First-principles data

* diamond cubic silicon (No. 227), Pt_{Si}-H_{i} complex, net spin moment: 0 μB for charge +1, 1 μB for charge 0: HSE06 (remark: such values missed their lab check) structural relaxation energy of the q = +1 state from the atomic positions of the q = 0 state 0.14 eV, mean number of phonons emitted (Huang–Rhys factor) on relaxing in charge state +1 from the charge 0 geometry 9.1, effective vibrational energy ħΩ of the charge +1 state along the +1/0 configuration coordinate 15 meV, structural relaxation energy of the q = 0 state from the atomic positions of the q = +1 state 0.18 eV, mean number of phonons emitted (Huang–Rhys factor) on relaxing in charge state 0 from the charge +1 geometry 15, effective vibrational energy ħΩ of the charge 0 state along the +1/0 configuration coordinate 12 meV
* monoclinic hafnium oxide (No. 14), S_{O}, O sublattice position coordinated by 3 Hf atoms, mean separation 2.08 Å, total spin magnetization 0 μB (charge state 0), 1 μB (charge state -1): r2SCAN (remark: one charge would lose its carrier to a band; such values missed their lab check) structural relaxation energy of the q = 0 state from the atomic positions of the q = -1 state 0.49 eV, mean number of phonons emitted (Huang–Rhys factor) on relaxing in charge state 0 from the charge -1 geometry 9.8, effective vibrational energy ħΩ of the charge 0 state along the 0/-1 configuration coordinate 32 meV, effective vibrational energy ħΩ of the charge -1 state along the 0/-1 configuration coordinate 18 meV
* α-gallium nitride, V_{Ga}-H_{i} complex, net spin moment: 2 μB for charge 0, 1 μB for charge -1: HSE06 (remark: the spin is unsure; such values missed their lab check) structural relaxation energy of the q = 0 state from the atomic positions of the q = -1 state 0.50 eV, mean number of phonons emitted (Huang–Rhys factor) on relaxing in charge state 0 from the charge -1 geometry 12, effective vibrational energy ħΩ of the charge 0 state along the 0/-1 configuration coordinate 34 meV, structural relaxation energy of the q = -1 state from the atomic positions of the q = 0 state 0.57 eV, mean number of phonons emitted (Huang–Rhys factor) on relaxing in charge state -1 from the charge 0 geometry 13, effective vibrational energy ħΩ of the charge -1 state along the 0/-1 configuration coordinate 36 meV
* 4H-SiC (P63mc), Co on Si's site, on the hexagonal site of Si, net spin 3 μB at charge 0 and 4 μB at charge -1, in a metastable form at charge 0: HISS (remark: the spin is unsure; such values missed their lab check) structural relaxation energy of the q = 0 state from the atomic positions of the q = -1 state 0.30 eV, mean number of phonons emitted (Huang–Rhys factor) on relaxing in charge state 0 from the charge -1 geometry 4.5, effective vibrational energy ħΩ of the charge 0 state along the 0/-1 configuration coordinate 57 meV, structural relaxation energy of the q = -1 state from the atomic positions of the q = 0 state 0.32 eV, mean number of phonons emitted (Huang–Rhys factor) on relaxing in charge state -1 from the charge 0 geometry 4.6, effective vibrational energy ħΩ of the charge -1 state along the 0/-1 configuration coordinate 61 meV
* β-Si3N4 (P63/m), interstitial O, net spin 1 μB at charge -1 and 0 μB at charge -2: r2SCAN (remark: one charge is never the lowest (negative U); from an extrapolated curve; such values missed their lab check) structural relaxation energy of the q = -1 state from the atomic positions of the q = -2 state 2.22 eV
* α-quartz SiO2 (P3221), interstitial Fe, net spin 3 μB at charge +1 and 4 μB at charge 0, in a metastable form at charge 0: HSE06 (remark: from an extrapolated curve; such values missed their lab check) structural relaxation energy of the q = 0 state from the atomic positions of the q = +1 state 2.21 eV, mean number of phonons emitted (Huang–Rhys factor) on relaxing in charge state 0 from the charge +1 geometry 66
* monoclinic IGZO (InGaZnO4) (No. 10), Re_{Ga}, ordered cations, spin moment of 1 μB in the +3 charge state and 2 μB in the +2 charge state: r2SCAN (remark: such values missed their lab check) structural relaxation energy of the q = +3 state from the atomic positions of the q = +2 state 0.83 eV, mean number of phonons emitted (Huang–Rhys factor) on relaxing in charge state +3 from the charge +2 geometry 20, effective vibrational energy ħΩ of the charge +3 state along the +3/+2 configuration coordinate 35 meV, structural relaxation energy of the q = +2 state from the atomic positions of the q = +3 state 0.90 eV, mean number of phonons emitted (Huang–Rhys factor) on relaxing in charge state +2 from the charge +3 geometry 22, effective vibrational energy ħΩ of the charge +2 state along the +3/+2 configuration coordinate 35 meV
* alpha-Al2O3 (R-3c), Rh on Al's site, net spin 2 μB at charge -2 and 1 μB at charge -3: DD-r2SCAN (remark: one charge is never the lowest (negative U); a lower electronic state was found; such values missed their lab check) structural relaxation energy of the q = -2 state from the atomic positions of the q = -3 state 2.99 eV, structural relaxation energy of the q = -3 state from the atomic positions of the q = -2 state 2.11 eV
* monoclinic HZO (HfZrO4) (No. 7), Co_{Hf}, net spin moment: 3 μB for charge -2, 2 μB for charge -3: HISS (remark: a lower electronic state was found; such values missed their lab check) structural relaxation energy of the q = -2 state from the atomic positions of the q = -3 state 1.28 eV, mean number of phonons emitted (Huang–Rhys factor) on relaxing in charge state -2 from the charge -3 geometry 41, effective vibrational energy ħΩ of the charge -2 state along the -2/-3 configuration coordinate 27 meV, structural relaxation energy of the q = -3 state from the atomic positions of the q = -2 state 1.04 eV, mean number of phonons emitted (Huang–Rhys factor) on relaxing in charge state -3 from the charge -2 geometry 39, effective vibrational energy ħΩ of the charge -3 state along the -2/-3 configuration coordinate 22 meV
* zinc-blende indium phosphide, Ga_{P}, total magnetic moment 0 μB for q = +4 and 1 μB for q = +3, metastable configuration at q = +3: DD-r2SCAN (remark: it has rearranged away from the named sites; one charge is never the lowest (negative U); such values missed their lab check) structural relaxation energy of the q = +4 state from the atomic positions of the q = +3 state 0.37 eV, mean number of phonons emitted (Huang–Rhys factor) on relaxing in charge state +4 from the charge +3 geometry 34, effective vibrational energy ħΩ of the charge +4 state along the +4/+3 configuration coordinate 10 meV, structural relaxation energy of the q = +3 state from the atomic positions of the q = +4 state 0.22 eV, mean number of phonons emitted (Huang–Rhys factor) on relaxing in charge state +3 from the charge +4 geometry 20, effective vibrational energy ħΩ of the charge +3 state along the +4/+3 configuration coordinate 10 meV